* PtCo2PdNi4 in Pmmm, +1% uniaxial strain along [100]: EAM (force field) energy relative to the unstrained structure 0.325 meV atom⁻¹, uniaxial stress (tension positive) 0.911 GPa
* Hg<sub>2</sub>ZnSb<sub>2</sub> in P3m1, trigonal, under biaxial strain of +1% in the (0001) plane, other dimensions fixed: PET-OMAD-S (machine-learned potential) energy relative to the unstrained structure 1.602 meV atom⁻¹, average of the two in-plane principal stresses (tension taken as positive) 1.004 GPa